First-principles data

| Crystal | System | Functional | Remark | Result |
|---|---|---|---|---|
| amorphous In-Ga-Zn-O (In:Ga:Zn = 4:2:3) | O atom (bonded to 1 In and 2 Ga at 1.84 to 2.10 Å), defect-free quenched configuration #5 | HSE06 on r2SCAN geometries | such values missed their lab check; a learned potential made the glass | nuclear quadrupole coupling constant C_Q of ¹⁷O 5.14 MHz |
| amorphous InGaZnO₄ generated with a cooling rate of 270 K/ps | O atom (bonded to 2 In and 1 Ga at 1.84 to 2.19 Å), defect-free quenched configuration #3 | LAK on r2SCAN geometries | such values missed their lab check; a learned potential made the glass | nuclear quadrupole coupling constant C_Q of ¹⁷O 3.86 MHz |
| non-crystalline In-Ga oxide of metal composition In:Ga = 1:5 | O atom (bonded to 1 In and 2 Ga; 3.68 Å from the defect) at an O vacancy (charge 0; the missing O was bonded to 2 In and 2 Ga; nearest metals In at 2.0 Å, In at 2.0 Å, Ga at 2.1 Å, Ga at 2.5 Å and Ga at 3.1 Å) | HSE06 on r2SCAN geometries | such values missed their lab check; a learned potential made the glass | nuclear quadrupole coupling constant C_Q of ¹⁷O 5.68 MHz |
| amorphous In-Ga-Zn-O (In:Ga:Zn = 2:1:1) | O atom (bonded to 1 In and 2 Zn; 3.98 Å from the defect) at interstitial H (charge +1; as a hydroxyl; nearest metals In at 2.6 Å, Ga at 2.6 Å, In at 2.7 Å, Ga at 2.8 Å and In at 2.8 Å) | DFT-r2SCAN | such values missed their lab check; a learned potential made the glass | nuclear quadrupole coupling constant C_Q of ¹⁷O 4.16 MHz; asymmetry ηQ of the quadrupole coupling tensor 0.44 |
| amorphous In-Ga-Zn-O (In:Ga:Zn = 2:1:2) | O atom (bonded to 1 Ga and 3 Zn; 2.46 Å from the defect) at interstitial H (charge -1; as a hydroxyl; nearest metals Ga at 2.4 Å, Zn at 2.4 Å, Zn at 2.6 Å, Zn at 2.7 Å and Zn at 2.9 Å) | HSE06 on r2SCAN geometries | such values missed their lab check; a learned potential made the glass; metals trap two of the electrons, and in HSE06 such forms are almost never as stable as charge +1; includes a lasting rearrangement of the glass | nuclear quadrupole coupling constant C_Q of ¹⁷O 2.05 MHz |
| amorphous In-Ga-Zn-O (In:Ga:Zn = 1:3:6) | O atom (bonded to 3 Ga and 1 Zn at 1.87 to 2.03 Å), defect-free quenched configuration #2 | HSE06 on r2SCAN geometries | such values missed their lab check; a learned potential made the glass | nuclear quadrupole coupling constant C_Q of ¹⁷O -2.08 MHz |
| amorphous In-Ga-Zn oxide (In:Ga:Zn = 5:1:3) | O atom (bonded to 1 In, 1 Ga and 2 Zn at 1.83 to 2.31 Å), defect-free, quenched sample 4 | HSE06 on r2SCAN geometries | such values missed their lab check; a learned potential made the glass | nuclear quadrupole coupling constant C_Q of ¹⁷O 2.62 MHz |
| non-crystalline Ga-Zn oxide of metal composition Ga:Zn = 1:1 | O atom (bonded to 2 Ga and 1 Zn at 1.86 to 1.93 Å), defect-free quenched configuration #1 | HSE06 on r2SCAN geometries | such values missed their lab check; a learned potential made the glass | nuclear quadrupole coupling constant C_Q of ¹⁷O 4.11 MHz |
| In₂O₃ in the amorphous state | O atom (neighbours In at 2.06 Å (which has 6 O), In at 2.09 Å (5 O), In at 2.09 Å (5 O); 2.43 Å from the defect) at an O vacancy holding two H (charge 0; as two H on metals; the missing O was bonded to 4 In; nearest metals In at 1.8 Å, In at 2.4 Å, In at 2.5 Å, In at 3.1 Å and In at 3.7 Å) | HSE06 on r2SCAN geometries | such values missed their lab check; a learned potential made the glass; the sign means little, as η is near 1 | nuclear quadrupole coupling constant C_Q of ¹⁷O 3.55 MHz; asymmetry ηQ of the quadrupole coupling tensor 0.88 |
| non-crystalline Ga-Zn oxide of metal composition Ga:Zn = 2:1 | O atom (bonded to 3 Ga; 3.48 Å from the defect) at an O vacancy holding one H (charge +1; as H on metal; the missing O was bonded to 2 Ga and 1 Zn; nearest metals Ga at 1.8 Å, Zn at 2.2 Å, Ga at 2.8 Å, Ga at 3.1 Å and Ga at 3.3 Å) | DFT-r2SCAN | such values missed their lab check; a learned potential made the glass | nuclear quadrupole coupling constant C_Q of ¹⁷O 5.29 MHz; asymmetry ηQ of the quadrupole coupling tensor 0.14 |
| amorphous In-Ga-Zn-O (In:Ga:Zn = 3:1:1) | O atom (bonded to 2 Ga and 1 Zn at 1.85 to 1.95 Å), defect-free quenched configuration #4 | HSE06 on r2SCAN geometries | such values missed their lab check; a learned potential made the glass | nuclear quadrupole coupling constant C_Q of ¹⁷O 4.40 MHz |
| amorphous In-Ga-Zn-O (In:Ga:Zn = 2:3:1) | O atom (bonded to 1 In and 2 Ga; 2.65 Å from the defect) at an O vacancy holding two H (charge 0; as two H on metals; the missing O was bonded to 1 In and 2 Ga; nearest metals Ga at 1.8 Å, In at 2.1 Å, Ga at 2.5 Å, Zn at 3.3 Å and Ga at 3.4 Å) | HSE06 on r2SCAN geometries | such values missed their lab check; a learned potential made the glass | nuclear quadrupole coupling constant C_Q of ¹⁷O 4.98 MHz |
| amorphous In-Ga-Zn-O (In:Ga:Zn = 2:2:1) | O atom (bonded to 2 In, 1 Ga and 1 Zn at 1.94 to 2.24 Å) (the highest in coupling of 3 such), defect-free quenched configuration #1 | r2SCAN with semicore states | such values missed their lab check; a learned potential made the glass | nuclear quadrupole coupling constant C_Q of ¹⁷O 2.73 MHz |
| amorphous In-Ga-Zn-O (In:Ga:Zn = 3:2:1) | O atom (bonded to 2 In and 1 Zn; 3.33 Å from the defect) at interstitial H (charge +1; as a hydroxyl; nearest metals Ga at 2.4 Å, In at 2.6 Å, Zn at 2.6 Å, Ga at 2.8 Å and In at 3.1 Å) | HSE06 on r2SCAN geometries | such values missed their lab check; a learned potential made the glass | nuclear quadrupole coupling constant C_Q of ¹⁷O 6.03 MHz |
| amorphous In-Ga-Zn-O (In:Ga:Zn = 3:1:2) | O atom (bonded to 3 In and 1 Zn; 3.73 Å from the defect) at interstitial H (charge +1; as a hydroxyl; nearest metals Zn at 2.3 Å, Zn at 2.3 Å, In at 2.6 Å, In at 2.9 Å and In at 3.0 Å) | HSE06 on r2SCAN geometries | such values missed their lab check; a learned potential made the glass | nuclear quadrupole coupling constant C_Q of ¹⁷O -2.80 MHz |
| amorphous In-Ga-Zn oxide (In:Ga:Zn = 1:3:2) | O atom (bonded to 3 Ga at 1.83 to 2.04 Å), defect-free, quenched sample 3 | LAK on r2SCAN geometries | such values missed their lab check; a learned potential made the glass | nuclear quadrupole coupling constant C_Q of ¹⁷O 4.18 MHz |
| non-crystalline In-Zn oxide of metal composition In:Zn = 2:1 | O atom (bonded to 3 In; 2.59 Å from the defect) at an O vacancy (charge +2; the missing O was bonded to 3 In; nearest metals In at 2.1 Å, In at 2.6 Å, In at 3.4 Å, In at 3.5 Å and In at 3.5 Å) | LAK on r2SCAN geometries | such values missed their lab check; a learned potential made the glass | nuclear quadrupole coupling constant C_Q of ¹⁷O 5.19 MHz |
| non-crystalline In-Zn oxide of metal composition In:Zn = 1:1 | O atom (bonded to 2 In and 2 Zn; 2.85 Å from the defect) at interstitial H (charge +1; as a hydroxyl; nearest metals Zn at 2.2 Å, Zn at 2.3 Å, In at 2.4 Å, Zn at 2.8 Å and In at 2.9 Å) | LAK on r2SCAN geometries | such values missed their lab check; a learned potential made the glass; the sign means little, as η is near 1 | nuclear quadrupole coupling constant C_Q of ¹⁷O 1.10 MHz |
| amorphous In-Ga-Zn-O (In:Ga:Zn = 5:1:6) | O atom (bonded to 3 In and 1 Zn at 1.99 to 2.20 Å), defect-free quenched configuration #3 | LAK on r2SCAN geometries | such values missed their lab check; a learned potential made the glass; the sign means little, as η is near 1 | nuclear quadrupole coupling constant C_Q of ¹⁷O 1.66 MHz |
| Ga₂O₃ in the amorphous state | O atom (neighbours Ga at 1.85 Å (which has 4 O), Ga at 1.89 Å (4 O), Ga at 2.05 Å (5 O); 3.57 Å from the defect) at an O vacancy (charge 0; the missing O was bonded to 2 Ga; nearest metals Ga at 1.3 Å, Ga at 1.6 Å, Ga at 3.0 Å, Ga at 3.5 Å and Ga at 3.7 Å) | HSE06 on r2SCAN geometries | such values missed their lab check; a learned potential made the glass; includes a lasting rearrangement of the glass | nuclear quadrupole coupling constant C_Q of ¹⁷O 5.66 MHz; asymmetry ηQ of the quadrupole coupling tensor 0.65 |
| amorphous In-Ga-Zn-O (In:Ga:Zn = 1:4:1) | O atom (neighbours Zn at 1.94 Å (which has 4 O), In at 2.04 Å (5 O), In at 2.11 Å (6 O); 2.64 Å from the defect) at interstitial H (charge -1; as H on metal; nearest metals Ga at 1.6 Å, Ga at 2.9 Å, Ga at 3.1 Å, In at 3.2 Å and In at 3.2 Å) | DFT-r2SCAN | such values missed their lab check; a learned potential made the glass; usually not the lowest form at this charge; includes a lasting rearrangement of the glass | nuclear quadrupole coupling constant C_Q of ¹⁷O 5.31 MHz; asymmetry ηQ of the quadrupole coupling tensor 0.21 |
| amorphous In-Ga-Zn-O (In:Ga:Zn = 1:2:1) | O atom (bonded to 2 In and 2 Ga at 1.93 to 2.33 Å), defect-free quenched configuration #3 | DFT-r2SCAN | such values missed their lab check; a learned potential made the glass; the sign means little, as η is near 1 | nuclear quadrupole coupling constant C_Q of ¹⁷O 2.00 MHz; asymmetry ηQ of the quadrupole coupling tensor 0.94 |
| amorphous In-Ga-Zn-O (In:Ga:Zn = 1:1:2) | O atom (bonded to 1 In, 1 Ga and 1 Zn; to 2 In, 1 Ga and 1 Zn without the defect; 2.41 Å from the defect) at an O vacancy (charge +2; the missing O was bonded to 2 In and 1 Ga; nearest metals In at 2.2 Å, Ga at 2.5 Å, In at 2.5 Å, Zn at 3.4 Å and In at 3.9 Å) | LAK on r2SCAN geometries | such values missed their lab check; a learned potential made the glass; includes a lasting rearrangement of the glass | nuclear quadrupole coupling constant C_Q of ¹⁷O 4.37 MHz |